{"formula": "orthorhombic NaLi2GaP2", "sg": "Pmc21", "xc": "DD-r²SCANH with spin-orbit coupling", "excess of the least direct gap over the band gap by DD-r2SCANH [eV]": 0.00}